Computed values

| Crystal | Space group | Case | Method | Remark | Formation enthalpy [eV] |
|---|---|---|---|---|---|
| Ca2Cu4ZnGe3 | P-4m2 | neutral C interstitial, 30-atom cell, from the pure elements | DFT (PBEsol) | - | 3.0 |
| Na2AcBiSe4 | P2/m | neutral Na vacancy (site 2 of 2), 32-atom cell, from the pure elements | DFT (PBEsol) | - | 2.8 |
| LaZrCo10 | Pmmm, orthorhombic | neutral cobalt vacancy (V_Co) (site 3 of 5), 24-atom cell, μ_i = μ_i(pure element) | DFT (PBEsol) | - | 1.2 |
| Ca3Au2Zn9 | C2/m, monoclinic | neutral antisite gold on the calcium sublattice (Au_Ca) (next to 2 Au and 14 Zn), 28-atom cell, μ_i = μ_i(pure element) | r2SCAN meta-GGA | - | 1.6 |
| In4P3Sb | Pmm2, orthorhombic | neutral antisite indium on the antimony sublattice (In_Sb), 32-atom cell, μ_i = μ_i(pure element) | PET-OMat-S (machine-learned potential) | - | 1.2 |
| Fe6AlGe | P-6m2, hexagonal | neutral antisite germanium on the iron sublattice (Ge_Fe) (site 2 of 2), 24-atom cell, μ_i = μ_i(pure element) | r²SCAN+rVV10 | - | 0.8 |
| Cu2In | Fd-3m, cubic | neutral boron in an interstitial position (B_i), In-rich limit, 24-atom supercell | r²SCAN+SOC | doubtful: it includes the strain energy of another functional's geometry | 2.6 |
| In3GaAs3Sb | Pmm2, orthorhombic | neutral indium vacancy (V_In) (next to 3 As and 1 Sb), 32-atom cell, μ_i = μ_i(pure element) | r2SCAN meta-GGA | - | 2.4 |
| Sn3Ge3Si10 | Cm, monoclinic | neutral tin vacancy (V_Sn) (next to 3 Ge and 1 Sn), 32-atom cell, μ_i = μ_i(pure element) | r2SCAN meta-GGA | - | 2.3 |
| HfTiW14 | Cmmm, orthorhombic | neutral tungsten vacancy (V_W) (site 2 of 6), 32-atom cell, μ_i = μ_i(pure element) | HSE06 hybrid DFT | doubtful: it includes the strain energy of another functional's geometry | 4.9 |
| Mn6Ge2P | P-62m, hexagonal | neutral germanium vacancy (V_Ge), 27-atom cell, μ_i = μ_i(pure element) | DFT (PBEsol) | doubtful: it relaxed to a cell whose proportions differ from the given one's by over 8% | 2.7 |
| GeSi11 | R3 | neutral Si-on-Ge antisite, 48-atom cell, Si-rich | r2SCAN meta-GGA | - | 0.2 |
| α-OsP4 | P2_1/c, monoclinic | neutral phosphorus vacancy (V_P) (next to 2 Os and 2 P), P-rich limit, 30-atom supercell | TM | doubtful: it includes the strain energy of another functional's geometry | 3.6 |
| Fe4IrCoSi2 | P-4m2 | neutral Ir vacancy, 32-atom cell, from the pure elements | DFT (PBEsol) | - | 1.1 |
| Sc2HfSiO7 | Cm, monoclinic | neutral oxygen vacancy (V_O) (site 2 of 5), 44-atom cell, μ_i = μ_i(pure element) | HSE06 hybrid DFT | - | 6.6 |
| La8Ru3Pt2 | P-1, triclinic | neutral ruthenium vacancy (V_Ru) (6-fold site), 26-atom cell, μ_i = μ_i(pure element) | HSE06 hybrid DFT | doubtful: it includes the strain energy of another functional's geometry | 0.5 |
| GaAl6PAs6 | R3m, rhombohedral | neutral antisite arsenic on the aluminum sublattice (As_Al) (site 3 of 6), 42-atom cell, μ_i = μ_i(pure element) | DFT-LDA | doubtful: it includes the strain energy of another functional's geometry | 2.3 |
| PtNi5Al6 | P4/mmm, tetragonal | neutral nickel vacancy (V_Ni) (site 3 of 3), 48-atom cell, μ_i = μ_i(pure element) | r2SCAN meta-GGA | - | 1.3 |
| Ba2TiSnO6 | Amm2, orthorhombic | neutral native tin interstitial (Sn_i), 30-atom cell, μ_i = μ_i(pure element) | HSE06 hybrid DFT | doubtful: it includes the strain energy of another functional's geometry | 9.8 |
| Mo2Si3C5 | Cm, monoclinic | neutral molybdenum vacancy (V_Mo), 30-atom cell, μ_i = μ_i(pure element) | r2SCAN meta-GGA | - | 2.3 |
| HfZr3Bi4 | Pmmn, orthorhombic | neutral zirconium vacancy (V_Zr) (next to 6 Bi, 1 Hf and 3 Zr), 32-atom cell, μ_i = μ_i(pure element) | HSE06 hybrid DFT | doubtful: it includes the strain energy of another functional's geometry | 2.4 |
| HfZrTaS6 | P312, trigonal | neutral native tantalum interstitial (Ta_i), 27-atom cell, μ_i = μ_i(pure element) | SevenNet-0 (machine-learned potential) | doubtful: it includes the strain energy of another functional's geometry | -0.8 |
| InCu3O2 | Pccm, orthorhombic | neutral antisite copper on the indium sublattice (Cu_In), 24-atom cell, μ_i = μ_i(pure element) | DFT (PBEsol) | - | 0.9 |
| HfSn3S7Se | R3m, rhombohedral | neutral sulfur vacancy (V_S) (site 2 of 3), 24-atom cell, μ_i = μ_i(pure element) | mBEEF | doubtful: it includes the strain energy of another functional's geometry | 1.4 |